Calculated properties

At the scalar-relativistic r2SCAN level, the neon–technetium neutral-atom pair in isolation (lowest electronic state identified) shows a HOMO eigenvalue at an interatomic distance of 1.1 Å of -4.08 eV, a HOMO eigenvalue at an interatomic distance of 1.2 Å of -4.05 eV, a HOMO eigenvalue at an interatomic distance of 1.3 Å of -3.98 eV, a HOMO eigenvalue at an interatomic distance of 1.4 Å of -3.90 eV, a HOMO eigenvalue at an interatomic distance of 1.5 Å of -3.69 eV and a HOMO eigenvalue at an interatomic distance of 1.6 Å of -3.49 eV. At the scalar-relativistic r2SCAN level, the magnesium–zirconium neutral-atom pair in isolation (lowest electronic state identified) shows a HOMO eigenvalue at an interatomic distance of 0.5 Å of -2.64 eV, a HOMO eigenvalue at an interatomic distance of 0.6 Å of -4.30 eV, a HOMO eigenvalue at an interatomic distance of 0.7 Å of -4.57 eV, a HOMO eigenvalue at an interatomic distance of 0.8 Å of -4.38 eV, a HOMO eigenvalue at an interatomic distance of 0.9 Å of -3.71 eV and a HOMO eigenvalue at an interatomic distance of 1 Å of -3.67 eV. According to scalar-relativistic r2SCAN, the lithium–iron neutral-atom pair in isolation (lowest electronic state identified) has a HOMO eigenvalue at an interatomic distance of 1.3 Å of -4.60 eV, a HOMO eigenvalue at an interatomic distance of 1.4 Å of -4.50 eV, a HOMO eigenvalue at an interatomic distance of 1.5 Å of -4.43 eV, a HOMO eigenvalue at an interatomic distance of 1.6 Å of -4.40 eV, a HOMO eigenvalue at an interatomic distance of 1.8 Å of -3.75 eV and a HOMO eigenvalue at an interatomic distance of 2 Å of -3.28 eV. At the scalar-relativistic r2SCAN level, the lanthanum–bismuth neutral-atom pair in isolation (lowest electronic state identified) shows a HOMO eigenvalue at an interatomic distance of 2.6 Å of -3.71 eV. According to scalar-relativistic r2SCAN, the boron–strontium neutral-atom pair in isolation (lowest electronic state identified) has a HOMO eigenvalue at an interatomic distance of 0.125 Å of -3.85 eV, a HOMO eigenvalue at an interatomic distance of 0.15 Å of -3.80 eV, a HOMO eigenvalue at an interatomic distance of 0.2 Å of -3.77 eV, a HOMO eigenvalue at an interatomic distance of 0.25 Å of -3.75 eV, a HOMO eigenvalue at an interatomic distance of 0.3 Å of -3.54 eV and a HOMO eigenvalue at an interatomic distance of 0.35 Å of -3.51 eV. At the scalar-relativistic r2SCAN level, the bromine–antimony neutral-atom pair in isolation (lowest electronic state identified) shows a HOMO eigenvalue at an interatomic distance of 2.2 Å of -5.14 eV and a HOMO eigenvalue at an interatomic distance of 2.4 Å of -5.48 eV. According to scalar-relativistic r2SCAN, the molybdenum–tungsten neutral-atom pair in isolation (lowest electronic state identified) has a HOMO eigenvalue at an interatomic distance of 1.4 Å of -3.80 eV, a HOMO eigenvalue at an interatomic distance of 1.5 Å of -3.97 eV, a HOMO eigenvalue at an interatomic distance of 1.6 Å of -4.20 eV, a HOMO eigenvalue at an interatomic distance of 1.8 Å of -4.61 eV and a HOMO eigenvalue at an interatomic distance of 2 Å of -4.28 eV. According to scalar-relativistic r2SCAN, the sodium–xenon neutral-atom pair in isolation (lowest electronic state identified) has a HOMO eigenvalue at an interatomic distance of 1.2 Å of -2.53 eV, a HOMO eigenvalue at an interatomic distance of 1.3 Å of -2.57 eV, a HOMO eigenvalue at an interatomic distance of 1.4 Å of -2.61 eV, a HOMO eigenvalue at an interatomic distance of 1.5 Å of -2.63 eV, a HOMO eigenvalue at an interatomic distance of 1.6 Å of -2.63 eV and a HOMO eigenvalue at an interatomic distance of 1.8 Å of -2.59 eV. At the scalar-relativistic r2SCAN level, an isolated pair of neutral K and Ir atoms (lowest electronic state found) shows a HOMO eigenvalue at an interatomic distance of 1.3 Å of -5.43 eV, a HOMO eigenvalue at an interatomic distance of 1.4 Å of -5.31 eV, a HOMO eigenvalue at an interatomic distance of 1.5 Å of -4.77 eV, a HOMO eigenvalue at an interatomic distance of 1.6 Å of -4.25 eV, a HOMO eigenvalue at an interatomic distance of 1.8 Å of -3.53 eV and a HOMO eigenvalue at an interatomic distance of 2 Å of -4.28 eV. According to scalar-relativistic r2SCAN, the neon–selenium neutral-atom pair in isolation (lowest electronic state identified) has a HOMO eigenvalue at an interatomic distance of 0.45 Å of -5.39 eV, a HOMO eigenvalue at an interatomic distance of 0.5 Å of -5.07 eV, a HOMO eigenvalue at an interatomic distance of 0.6 Å of -4.90 eV, a HOMO eigenvalue at an interatomic distance of 0.7 Å of -5.52 eV, a HOMO eigenvalue at an interatomic distance of 0.8 Å of -5.04 eV and a HOMO eigenvalue at an interatomic distance of 0.9 Å of -4.88 eV. According to scalar-relativistic r2SCAN, the cesium–mercury neutral-atom pair in isolation (lowest electronic state identified) has a HOMO eigenvalue at an interatomic distance of 2.6 Å of -1.69 eV, a HOMO eigenvalue at an interatomic distance of 2.8 Å of -1.60 eV, a HOMO eigenvalue at an interatomic distance of 3 Å of -2.16 eV, a HOMO eigenvalue at an interatomic distance of 3.25 Å of -2.20 eV, a HOMO eigenvalue at an interatomic distance of 3.5 Å of -2.23 eV and a HOMO eigenvalue at an interatomic distance of 3.75 Å of -2.27 eV. At the scalar-relativistic r2SCAN level, the neon–sulfur neutral-atom pair in isolation (lowest electronic state identified) shows a HOMO eigenvalue at an interatomic distance of 0.1 Å of -2.81 eV, a HOMO eigenvalue at an interatomic distance of 0.125 Å of -1.91 eV, a HOMO eigenvalue at an interatomic distance of 0.15 Å of -1.55 eV, a HOMO eigenvalue at an interatomic distance of 0.2 Å of -1.69 eV, a HOMO eigenvalue at an interatomic distance of 0.25 Å of -2.17 eV and a HOMO eigenvalue at an interatomic distance of 0.3 Å of -2.57 eV. At the scalar-relativistic r2SCAN level, the P–P pair (neutral atoms, isolated) (lowest electronic state identified) shows a HOMO eigenvalue at an interatomic distance of 0.4 Å of -5.98 eV, a HOMO eigenvalue at an interatomic distance of 0.45 Å of -5.83 eV, a HOMO eigenvalue at an interatomic distance of 0.5 Å of -5.10 eV, a HOMO eigenvalue at an interatomic distance of 0.6 Å of -4.91 eV, a HOMO eigenvalue at an interatomic distance of 0.7 Å of -4.35 eV and a HOMO eigenvalue at an interatomic distance of 0.8 Å of -3.97 eV. According to scalar-relativistic r2SCAN, an isolated pair of neutral Se and Au atoms (lowest electronic state found) has a HOMO eigenvalue at an interatomic distance of 0.8 Å of -3.18 eV, a HOMO eigenvalue at an interatomic distance of 0.9 Å of -5.72 eV, a HOMO eigenvalue at an interatomic distance of 1 Å of -6.04 eV, a HOMO eigenvalue at an interatomic distance of 1.1 Å of -5.65 eV, a HOMO eigenvalue at an interatomic distance of 1.2 Å of -5.42 eV and a HOMO eigenvalue at an interatomic distance of 1.3 Å of -5.28 eV. At the scalar-relativistic r2SCAN level, the argon–lanthanum neutral-atom pair in isolation (lowest electronic state identified) shows a HOMO eigenvalue at an interatomic distance of 1.2 Å of -2.94 eV, a HOMO eigenvalue at an interatomic distance of 1.3 Å of -2.59 eV, a HOMO eigenvalue at an interatomic distance of 1.4 Å of -2.49 eV, a HOMO eigenvalue at an interatomic distance of 1.5 Å of -2.84 eV, a HOMO eigenvalue at an interatomic distance of 1.6 Å of -2.80 eV and a HOMO eigenvalue at an interatomic distance of 1.8 Å of -2.71 eV. At the scalar-relativistic r2SCAN level, the fluorine–rhodium neutral-atom pair in isolation (lowest electronic state identified) shows a HOMO eigenvalue at an interatomic distance of 0.5 Å of -5.20 eV, a HOMO eigenvalue at an interatomic distance of 0.6 Å of -5.32 eV, a HOMO eigenvalue at an interatomic distance of 0.7 Å of -5.09 eV, a HOMO eigenvalue at an interatomic distance of 0.8 Å of -4.84 eV, a HOMO eigenvalue at an interatomic distance of 0.9 Å of -4.64 eV and a HOMO eigenvalue at an interatomic distance of 1 Å of -4.52 eV. According to scalar-relativistic r2SCAN, the beryllium–lead neutral-atom pair in isolation (lowest electronic state identified) has a HOMO eigenvalue at an interatomic distance of 1 Å of -5.08 eV, a HOMO eigenvalue at an interatomic distance of 1.1 Å of -5.02 eV, a HOMO eigenvalue at an interatomic distance of 1.2 Å of -4.92 eV, a HOMO eigenvalue at an interatomic distance of 1.3 Å of -4.79 eV, a HOMO eigenvalue at an interatomic distance of 1.4 Å of -5.01 eV and a HOMO eigenvalue at an interatomic distance of 1.5 Å of -5.08 eV. According to scalar-relativistic r2SCAN, the helium–beryllium neutral-atom pair in isolation (lowest electronic state identified) has a HOMO eigenvalue at an interatomic distance of 2 Å of -5.24 eV, a HOMO eigenvalue at an interatomic distance of 2.2 Å of -5.40 eV, a HOMO eigenvalue at an interatomic distance of 2.4 Å of -5.51 eV, a HOMO eigenvalue at an interatomic distance of 2.6 Å of -5.59 eV, a HOMO eigenvalue at an interatomic distance of 2.8 Å of -5.64 eV and a HOMO eigenvalue at an interatomic distance of 3 Å of -5.68 eV. At the scalar-relativistic r2SCAN level, the lanthanum–lutetium neutral-atom pair in isolation (lowest electronic state identified) shows a HOMO eigenvalue at an interatomic distance of 2.6 Å of -2.68 eV. At the scalar-relativistic r2SCAN level, the rubidium–strontium neutral-atom pair in isolation (lowest electronic state identified) shows a HOMO eigenvalue at an interatomic distance of 1.3 Å of -3.35 eV, a HOMO eigenvalue at an interatomic distance of 1.4 Å of -2.64 eV, a HOMO eigenvalue at an interatomic distance of 1.5 Å of -2.23 eV, a HOMO eigenvalue at an interatomic distance of 1.6 Å of -1.97 eV, a HOMO eigenvalue at an interatomic distance of 1.8 Å of -1.74 eV and a HOMO eigenvalue at an interatomic distance of 2 Å of -1.89 eV. At the scalar-relativistic r2SCAN level, the aluminum–scandium neutral-atom pair in isolation (lowest electronic state identified) shows a HOMO eigenvalue at an interatomic distance of 1.6 Å of -3.23 eV, a HOMO eigenvalue at an interatomic distance of 1.8 Å of -3.66 eV, a HOMO eigenvalue at an interatomic distance of 2 Å of -3.56 eV, a HOMO eigenvalue at an interatomic distance of 2.2 Å of -3.53 eV and a HOMO eigenvalue at an interatomic distance of 2.4 Å of -3.87 eV. At the scalar-relativistic r2SCAN level, the selenium–ruthenium neutral-atom pair in isolation (lowest electronic state identified) shows a HOMO eigenvalue at an interatomic distance of 0.7 Å of -4.73 eV, a HOMO eigenvalue at an interatomic distance of 0.8 Å of -4.80 eV, a HOMO eigenvalue at an interatomic distance of 0.9 Å of -4.73 eV, a HOMO eigenvalue at an interatomic distance of 1 Å of -4.65 eV, a HOMO eigenvalue at an interatomic distance of 1.1 Å of -4.21 eV and a HOMO eigenvalue at an interatomic distance of 1.2 Å of -3.96 eV. At the scalar-relativistic r2SCAN level, the helium–germanium neutral-atom pair in isolation (lowest electronic state identified) shows a HOMO eigenvalue at an interatomic distance of 0.7 Å of -5.84 eV, a HOMO eigenvalue at an interatomic distance of 0.8 Å of -5.60 eV, a HOMO eigenvalue at an interatomic distance of 0.9 Å of -5.42 eV, a HOMO eigenvalue at an interatomic distance of 1 Å of -5.26 eV, a HOMO eigenvalue at an interatomic distance of 1.1 Å of -5.11 eV and a HOMO eigenvalue at an interatomic distance of 1.2 Å of -4.98 eV. At the scalar-relativistic r2SCAN level, an isolated pair of neutral Cd and La atoms (lowest electronic state found) shows a HOMO eigenvalue at an interatomic distance of 1.4 Å of -2.94 eV, a HOMO eigenvalue at an interatomic distance of 1.5 Å of -2.71 eV, a HOMO eigenvalue at an interatomic distance of 1.6 Å of -2.89 eV, a HOMO eigenvalue at an interatomic distance of 1.8 Å of -3.01 eV, a HOMO eigenvalue at an interatomic distance of 2 Å of -3.07 eV and a HOMO eigenvalue at an interatomic distance of 2.2 Å of -3.13 eV. At the scalar-relativistic r2SCAN level, the cobalt–lutetium neutral-atom pair in isolation (lowest electronic state identified) shows a HOMO eigenvalue at an interatomic distance of 1.3 Å of -3.56 eV, a HOMO eigenvalue at an interatomic distance of 1.4 Å of -3.69 eV, a HOMO eigenvalue at an interatomic distance of 1.5 Å of -3.82 eV, a HOMO eigenvalue at an interatomic distance of 1.6 Å of -3.96 eV, a HOMO eigenvalue at an interatomic distance of 1.8 Å of -3.60 eV and a HOMO eigenvalue at an interatomic distance of 2 Å of -3.55 eV. According to scalar-relativistic r2SCAN, an isolated pair of neutral Ga and Br atoms (lowest electronic state found) has a HOMO eigenvalue at an interatomic distance of 0.6 Å of -2.68 eV, a HOMO eigenvalue at an interatomic distance of 0.7 Å of -2.66 eV, a HOMO eigenvalue at an interatomic distance of 0.8 Å of -2.91 eV, a HOMO eigenvalue at an interatomic distance of 0.9 Å of -3.27 eV, a HOMO eigenvalue at an interatomic distance of 1 Å of -3.63 eV and a HOMO eigenvalue at an interatomic distance of 1.1 Å of -3.93 eV. According to scalar-relativistic r2SCAN, an isolated pair of neutral Li and Sc atoms (lowest electronic state found) has a HOMO eigenvalue at an interatomic distance of 0.7 Å of -4.24 eV, a HOMO eigenvalue at an interatomic distance of 0.8 Å of -4.12 eV, a HOMO eigenvalue at an interatomic distance of 0.9 Å of -3.98 eV, a HOMO eigenvalue at an interatomic distance of 1 Å of -3.89 eV, a HOMO eigenvalue at an interatomic distance of 1.1 Å of -3.84 eV and a HOMO eigenvalue at an interatomic distance of 1.2 Å of -3.82 eV. At the scalar-relativistic r2SCAN level, the fluorine–ruthenium neutral-atom pair in isolation (lowest electronic state identified) shows a HOMO eigenvalue at an interatomic distance of 0.5 Å of -4.69 eV, a HOMO eigenvalue at an interatomic distance of 0.6 Å of -4.32 eV, a HOMO eigenvalue at an interatomic distance of 0.7 Å of -4.01 eV, a HOMO eigenvalue at an interatomic distance of 0.8 Å of -3.78 eV, a HOMO eigenvalue at an interatomic distance of 0.9 Å of -3.64 eV and a HOMO eigenvalue at an interatomic distance of 1 Å of -3.75 eV. At the scalar-relativistic r2SCAN level, an isolated pair of neutral Cu and Ge atoms (lowest electronic state found) shows a HOMO eigenvalue at an interatomic distance of 2 Å of -4.41 eV. At the scalar-relativistic r2SCAN level, the arsenic–thallium neutral-atom pair in isolation (lowest electronic state identified) shows a HOMO eigenvalue at an interatomic distance of 2.4 Å of -4.71 eV. According to scalar-relativistic r2SCAN, an isolated pair of neutral Sn atoms (lowest electronic state found) has a HOMO eigenvalue at an interatomic distance of 0.8 Å of -2.04 eV, a HOMO eigenvalue at an interatomic distance of 0.9 Å of -2.19 eV, a HOMO eigenvalue at an interatomic distance of 1 Å of -5.18 eV, a HOMO eigenvalue at an interatomic distance of 1.1 Å of -6.86 eV, a HOMO eigenvalue at an interatomic distance of 1.2 Å of -6.98 eV and a HOMO eigenvalue at an interatomic distance of 1.3 Å of -6.63 eV. At the scalar-relativistic r2SCAN level, the iodine–cesium neutral-atom pair in isolation (lowest electronic state identified) shows a HOMO eigenvalue at an interatomic distance of 0.35 Å of -2.85 eV, a HOMO eigenvalue at an interatomic distance of 0.4 Å of -4.08 eV, a HOMO eigenvalue at an interatomic distance of 0.45 Å of -4.70 eV, a HOMO eigenvalue at an interatomic distance of 0.5 Å of -7.71 eV, a HOMO eigenvalue at an interatomic distance of 0.6 Å of -5.87 eV and a HOMO eigenvalue at an interatomic distance of 0.7 Å of -5.15 eV.